Simulation summary

| Formula | Symmetry | Method | Remark | Energy of mixing from Ni2CuSn and Pd2CuSn in the Fm-3m structure [meV/atom] |
|---|---|---|---|---|
| Cu₄NiPd₇Sn₄ | P-43m | PBEsol | doubtful: the cell and its end members may not have kept one structure | 9.492 |